Compound, Space group, System, Functional, Remark, Substitution energy [eV]
BaPd2Al3, "P6/mmm, hexagonal", "silver atom occupying a palladium lattice site, substitution level 1/12", GGA-PBEsol, -, 1.05
CdHg3STe3, "Pmm2, orthorhombic", "gallium atom occupying a cadmium lattice site, substitution level 1/4", r2SCAN meta-GGA, -, 0.66
orthorhombic Cu2GeSe3, Imm2, "Ru substituting for Cu, 1 in 10", SOGGA11, doubtful: it includes the strain energy of another functional's geometry, 1.49
LaZn2Al2, "I4/mmm, tetragonal", "mercury atom occupying an aluminum lattice site, substitution level 1/10", GGA-PBEsol, -, 0.27